Calculated properties

Si dangling bond (backed by two N and one O) with Al in place of the Si near the interface of SiO2 on Si3N4, 0.7 Å into the amorphous Si3N4 from interface 2 | r2SCAN (remark: one site in one model; shallow levels aren't counted; includes a wider rearrangement of the stack) | energetically favored charge state with the Fermi level at the top of the valence band of amorphous Si₃N₄ 0.00 e | q at EF = E_CBM of amorphous Si₃N₄ -1 e